Calculated properties

| Crystal | Symmetry | Case | Method | Cleavage energy E_cl [J m⁻²] |
|---|---|---|---|---|
| TiCl2 | R3m, #160 | free-standing 2D crystal, 4 layers | rVV10 | 0.4 |
| Ga2SeS | P-3m1, #164 | free-standing 2D crystal, 3 layers | r2SCAN+D3(BJ) | 0.3 |
| Te2SeO7 | Pmn2_1, #31 | free-standing 2D crystal, 2 layers | r2SCAN+D3(BJ) | 0.7 |
| BiSb5SeTe8 | Cm | sheet, 1 layer | r2SCAN+D3(BJ) | 0.3 |